DFT results

r2SCAN predicts that MnFeCo3Si in P3m1 has a bulk modulus of 226 GPa.
G₀W₀@r²SCAN gives Al₃AsS₃ in Pmn2₁, no. 31 (start: r²SCAN) a least direct gap by G0W0 from r2SCAN of 3.02 eV and an excess of the least direct gap over the band gap by G0W0 from r2SCAN of 0.00 eV.
r2SCAN predicts that the (21-31) surface plane of Zr₃Ru₃SiP₂ in P-62m, no. 189 has a surface energy of 2.1 J/m².
r2SCAN gives LaIrC2 in P41 a shear modulus of 65 GPa and a Young's modulus of 172 GPa.
r2SCAN predicts that BaCu₂O₄ in P4/mnc, no. 128 has a volume of 16 Å³ per atom.
r2SCAN predicts that NiGaSn in P4/nmm, no. 129 has a volume of 17 Å³ per atom.
r2SCAN predicts that Ga4Ti7O16 in P63/mmc has an energy of formation of -2.7 eV per atom.
r2SCAN predicts that HfRu₃Be₂Al₆ in P6/mmm, no. 191 has an energy of formation of -0.5 eV per atom.
r²SCANh gives Bi₃Ge₅BTeO₁₈ in P1, no. 1 a volume of 14 Å³ per atom.
r²SCAN+rVV10 gives Gd₄Si₃ in I-43d, no. 220 (remark: the magnetic order is undecided) a largest atomic moment of 7.10 μB, a magnetisation of 0.00 T, a size of the spin polarisation at Fermi level of 0.00 % and a lead of parallel spins over the best other order of -15.6 meV per magnetic atom.
r2SCAN gives ScZr₃C₃Br₂ in P2/m, no. 10 a bulk modulus of 57 GPa.
r2SCAN gives the V_Zr (q = 0) defect in Hf₄Zr₁₆O₃₇S in P1, no. 1 (in the zirconium-rich limit) a defect formation energy of 1.9 eV.
r2SCAN predicts that scheelite-type SrWO₄ has a density of 6.33 g/cm³, an energy above competing phases of -122 meV/atom and a cohesive energy of 6.41 eV/atom. In experiments on it, the density is 6.354 g/cm³ (scheelite).
r2SCAN gives the (112) surface plane of Gd₂Zr₂O₇ in Amm2, no. 38 a surface energy of 1.2 J/m².
r2SCAN predicts that the (10-17) surface plane of CaUSb₂ in R-3m, no. 166 has a work function of 3.7 eV.
r2SCAN predicts that Sc₅CN₄ in I4/m, no. 87 has a net moment of 0.0 μB per atom.